| crystal | system | functional | remark | C_Q(⁶⁷Zn) [MHz] | EFG asymmetry parameter η |
|---|---|---|---|---|---|
| InGaZnO4 (amorphous) | Zn atom (with a share of the trapped electrons; neighbours O at 1.93, 1.99 and 2.12 Å; nearest metal In at 2.69 Å; 2.92 Å from the defect) at interstitial H (charge -1; as a hydroxyl; nearest metals Ga at 2.5 Å, In at 2.6 Å, Zn at 2.8 Å, Zn at 2.9 Å and In at 3.1 Å) | HSE06 on r²SCAN geometries | such values missed their lab check; a learned potential made the glass; it may ionize in a larger cell; metals trap two of the electrons, and in HSE06 such forms are almost never as stable as charge +1 | 34.0 | 0.60 |